DFT results

YCu3Ga2 (space group P6/mmm), substitutional Sn on the Ga site (SnGa), 1 in 12 by PET-OMAD-S (machine-learned potential) => substitutional energy 0.7 eV
double perovskite strontium aluminum niobate, substitutional Na on the Al site (NaAl), 1 in 4 by SevenNet-l3i5 (machine-learned potential) (remark: doubtful) => substitutional energy 8.1 eV
Hf3TiSe4Te4 (space group P3m1), Bi substituting for Se (site 3 of 4), 1 in 12 by r2SCAN+D3(BJ)-ATM => substitutional energy 3.0 eV
Hf4PdGa (space group P4/mcc), substitutional Pt on the Pd site (PtPd), 1 in 4 by r2SCAN+SOC (remark: doubtful: it includes the strain energy of another functional's geometry) => substitutional energy -1.1 eV
Al8PAs3Sb4 (space group Pm), Zn substituting for Al (site 7 of 8), 1 in 16 by r²SCAN (remark: doubtful) => substitutional energy 0.6 eV
Pd3CuSe6 (space group R3), substitutional Ni on the Pd site (NiPd) (site 1 of 3), 1 in 12 by LDA (remark: doubtful: it includes the strain energy of another functional's geometry) => substitutional energy 0.1 eV
A15 trimolybdenum silicide (space group Pm-3n), substitutional Co on the Mo site (CoMo), 1 in 24 by r²SCAN => substitutional energy 1.2 eV
AgGeTaO5 (space group C2/c), substitutional Mg on the Ag site (MgAg), 1 in 4 by SevenNet-0 (machine-learned potential) => substitutional energy -3.6 eV
Zr2Mo2C3 (space group P-1), substitutional B on the C site (BC) (next to 3 Mo and 3 Zr), 1 in 15 by optPBE-vdW (remark: doubtful: it includes the strain energy of another functional's geometry) => substitutional energy 0.4 eV
Ca4Zn3Sn (space group R-3m), substitutional Au on the Zn site (AuZn) (8-fold site), 1 in 12 by HSE06 => substitutional energy -1.0 eV
In2Ga5Sb7 (space group Cm), substitutional As on the Sb site (AsSb) (site 3 of 7), 1 in 21 by GGA-PBEsol => substitutional energy -0.4 eV
KB2SbO6 (space group R-3), Ti substituting for Sb, 1 in 4 by GGA-PBEsol (remark: doubtful: two programs disagree under PBEsol) => substitutional energy -2.7 eV
MgY2Te4 (space group I41/amd), substitutional Bi on the Mg site (BiMg), 1 in 4 by MACE-MPA-0 (machine-learned potential) => substitutional energy 2.3 eV
ordered Zr0.5Ti0.5PdCuIn (space group P-4m2), substitutional Sc on the Zr site (ScZr), 1 in 4 by HSE06 => substitutional energy -0.3 eV
LuCuSi (space group P63/mmc), substitutional Ca on the Lu site (CaLu), 1 in 8 by PET-MAD-S 1.6 (machine-learned potential) => substitutional energy 0.9 eV
YP5 (space group P21/m), Ca substituting for Y, 1 in 6 by WC (remark: doubtful: it includes the strain energy of another functional's geometry) => substitutional energy 1.3 eV
chalcopyrite-type zinc silicon phosphide, substitutional Sb on the Si site (SbSi), 1 in 8 by PET-MAD-S 1.6 (machine-learned potential) => substitutional energy 1.8 eV
L12 TiPt3, substitutional Zr on the Ti site (ZrTi), 1 in 8 by MACE-MPA-0 (machine-learned potential) => substitutional energy -0.5 eV
Sc5Si2Bi (space group Fmmm), substitutional Sb on the Si site (SbSi), 1 in 8 by SevenNet-l3i5 (machine-learned potential) => substitutional energy 0.3 eV
Gd2ZnO4 (space group C2/m), substitutional Li on the Zn site (LiZn), 1 in 4 by r²SCAN => substitutional energy 0.7 eV
ordered Hf1.5Zr0.5Rh (space group P4mm), substitutional Ti on the Hf site (TiHf) (next to 5 Hf, 4 Rh and 4 Zr), 1 in 12 by GAM (remark: doubtful: it includes the strain energy of another functional's geometry) => substitutional energy 0.2 eV
Co3PdNi6 (space group P21/m), substitutional Ag on the Pd site (AgPd), 1 in 4 by r²SCAN => substitutional energy 0.8 eV
La4Sb3Bi (space group I4/mmm), Te substituting for Sb (site 2 of 2), 1 in 12 by HSE06 (remark: doubtful: it includes the strain energy of another functional's geometry) => substitutional energy -1.1 eV
MgVO3 (space group Cmcm), substitutional Cd on the vanadium site (Cd_V), 1 in 8 by GGA-PBEsol => substitutional energy 3.9 eV
Ba4Pd3 (space group I-43d), substitutional Au on the Pd site (AuPd), 1 in 12 by GGA-PBEsol => substitutional energy -0.3 eV
CrSnO2 (space group R-3m), substitutional S on the O site (SO), 1 in 14 by r2SCAN+rVV10 (remark: doubtful: it includes the strain energy of another functional's geometry) => substitutional energy 3.1 eV
ordered ZnSn0.5Si0.5N2 (space group Pmn21), substitutional Ga on the Si site (GaSi), 1 in 4 by r²SCAN => substitutional energy 3.7 eV
moncheite (platinum ditelluride), substitutional Zn on the Pt site (ZnPt), 1 in 9 by r²SCAN => substitutional energy 1.0 eV
TiSn2S2Se4 (space group Cm), substitutional Bi on the Se site (BiSe) (site 1 of 4), 1 in 12 by r2SCAN-L (remark: doubtful: it includes the strain energy of another functional's geometry) => substitutional energy 0.8 eV
ordered W0.75Mo0.25Ge0.25Si1.75 (space group Imm2), substitutional Zr on the W site (ZrW) (next to 1 Ge and 9 Si), 1 in 9 by r2SCAN+SOC (remark: doubtful: it includes the strain energy of another functional's geometry) => substitutional energy 0.3 eV
Cs2HfBrI5 (space group I4mm), Rb substituting for Cs, 1 in 8 by HSE06 (remark: doubtful: it includes the strain energy of another functional's geometry) => substitutional energy 0.3 eV
pyrite-type palladium pernitride, substitutional Sn on the Pd site (SnPd), 1 in 16 by HSE06 (remark: doubtful: it includes the strain energy of another functional's geometry) => substitutional energy 1.7 eV